Relaxed structures from a DFT study of the etch step (*Si)SiF3 + Br(g) → *Si• + SiBrF3(g) (Br• breaking the last Si-Si back bond; once the site has reacted with 2 F2) on Si(110), with one F on each top Si atom

They can include metastable forms and reference structures, such as a clean host or a free molecule. Learned potentials proposed many of the starting structures, and made any amorphous part.

A slab (BrF16H12Si60, net moment 1 μB), relaxed in r2SCAN+rVV10 with the first 24 atoms held:
89
Lattice="11.531 0 0 0 10.8715 0 0 0 25" pbc="T T F"
H 0 0.874 6
H 3.844 0.874 6
H 7.687 0.874 6
H 1.922 3.203 6
H 5.766 3.203 6
H 9.609 3.203 6
H 0 6.309 6
H 3.844 6.309 6
H 7.687 6.309 6
H 1.922 8.639 6
H 5.766 8.639 6
H 9.609 8.639 6
Si 0 0 7.214
Si 3.844 0 7.214
Si 7.687 0 7.214
Si 1.922 4.077 7.214
Si 5.766 4.077 7.214
Si 9.609 4.077 7.214
Si 0 5.436 7.214
Si 3.844 5.436 7.214
Si 7.687 5.436 7.214
Si 1.922 9.513 7.214
Si 5.766 9.513 7.214
Si 9.609 9.513 7.214
Si 0.015 1.394 9.097
Si 3.848 1.364 9.131
Si 7.676 1.37 9.12
Si 1.942 2.732 9.128
Si 9.601 2.72 9.121
Si 0.006 6.78 9.123
Si 7.67 6.792 9.121
Si 1.923 8.142 9.135
Si 5.752 8.149 9.123
Si 9.615 8.13 9.099
Si 5.762 2.742 9.183
Si 3.849 6.772 9.156
Si 9.652 9.562 10.942
Si 0.018 0.049 10.997
Si 9.578 4.088 11.03
Si 0.003 5.394 11.023
Si 5.743 9.522 11.027
Si 7.691 10.833 10.993
Si 3.815 10.858 11.035
Si 1.942 4.071 11.064
Si 3.854 5.436 11.116
Si 7.672 5.455 11.052
Si 1.897 9.512 11.05
Si 5.77 4.057 11.184
Si 7.768 6.977 12.837
Si 9.717 8.212 12.817
Si 11.502 1.434 12.894
Si 9.541 2.717 12.932
Si 0.013 6.761 12.91
Si 7.718 1.215 12.954
Si 3.802 1.265 13
Si 1.941 2.735 12.999
Si 3.856 6.84 13.01
Si 1.894 8.157 12.98
Si 5.77 8.227 12.976
Si 5.789 2.53 13.051
F 6.229 5.095 14.379
Si 7.725 5.655 14.727
Si 11.444 0.089 14.78
Si 9.481 4.094 14.837
Si 11.41 5.418 14.834
Si 9.672 9.44 14.781
Si 1.819 4.096 14.932
Si 1.741 9.55 14.89
Si 7.766 10.732 14.909
Si 3.713 10.759 14.94
Si 5.732 9.528 14.962
Si 3.383 5.866 15.122
Si 5.74 2.866 15.38
F 4.302 3.351 15.81
F 2.482 7.002 15.79
F 5.792 1.406 15.996
F 9.756 8.44 16.03
F 11.407 1.017 16.083
F 4.588 5.81 16.147
F 7.597 6.433 16.094
F 8.153 0.778 16.17
F 1.709 3.171 16.23
F 9.512 3.228 16.176
F 11.37 6.302 16.169
F 5.691 8.507 16.198
F 3.407 0.773 16.251
F 6.819 3.615 16.258
F 1.434 9.037 16.378
Br 3.841 2.331 18.88

A slab (BrF16H12Si60, net moment 1 μB), relaxed in r2SCAN+rVV10 with the first 24 atoms held:
89
Lattice="11.531 0 0 0 10.8715 0 0 0 25" pbc="T T F"
H 0 0.874 6
H 3.844 0.874 6
H 7.687 0.874 6
H 1.922 3.203 6
H 5.766 3.203 6
H 9.609 3.203 6
H 0 6.309 6
H 3.844 6.309 6
H 7.687 6.309 6
H 1.922 8.639 6
H 5.766 8.639 6
H 9.609 8.639 6
Si 0 0 7.214
Si 3.844 0 7.214
Si 7.687 0 7.214
Si 1.922 4.077 7.214
Si 5.766 4.077 7.214
Si 9.609 4.077 7.214
Si 0 5.436 7.214
Si 3.844 5.436 7.214
Si 7.687 5.436 7.214
Si 1.922 9.513 7.214
Si 5.766 9.513 7.214
Si 9.609 9.513 7.214
Si 0.014 1.394 9.097
Si 3.849 1.364 9.13
Si 7.677 1.37 9.121
Si 1.942 2.731 9.128
Si 9.601 2.72 9.121
Si 0.005 6.78 9.123
Si 7.67 6.791 9.122
Si 1.923 8.142 9.134
Si 5.753 8.149 9.123
Si 9.613 8.132 9.101
Si 5.763 2.742 9.183
Si 3.849 6.773 9.154
Si 9.65 9.564 10.946
Si 0.018 0.049 10.997
Si 9.58 4.087 11.03
Si 0.004 5.394 11.022
Si 1.897 9.512 11.048
Si 5.746 9.521 11.027
Si 7.69 10.838 10.999
Si 3.817 10.856 11.031
Si 1.942 4.07 11.063
Si 3.853 5.436 11.112
Si 7.673 5.453 11.054
Si 5.768 4.058 11.184
Si 7.77 6.975 12.84
Si 9.719 8.211 12.819
Si 11.502 1.432 12.894
Si 9.541 2.716 12.932
Si 0.018 6.763 12.908
Si 7.71 1.223 12.962
Si 3.799 1.258 12.997
Si 1.942 2.73 12.995
Si 3.858 6.842 13.003
Si 1.897 8.161 12.978
Si 5.772 8.225 12.975
Si 5.774 2.537 13.055
F 6.247 5.086 14.4
Si 7.744 5.655 14.732
Si 11.45 0.087 14.781
Si 9.502 4.095 14.834
Si 11.43 5.417 14.828
Si 9.675 9.443 14.783
Si 1.838 4.089 14.929
Si 1.748 9.549 14.891
Si 7.768 10.733 14.913
Si 3.717 10.759 14.942
Si 5.737 9.526 14.961
Si 3.393 5.867 15.113
Si 5.743 2.865 15.386
F 2.468 6.988 15.777
F 4.347 3.377 15.904
F 5.796 1.391 15.968
F 9.758 8.442 16.032
F 11.413 1.016 16.084
F 4.598 5.847 16.138
F 7.62 6.426 16.104
F 3.419 0.779 16.244
F 8.153 0.771 16.182
F 1.721 3.168 16.227
F 9.545 3.232 16.177
F 6.885 3.57 16.228
F 11.376 6.297 16.166
F 5.701 8.506 16.198
F 1.441 9.032 16.378
Br 6.093 2.687 19.181
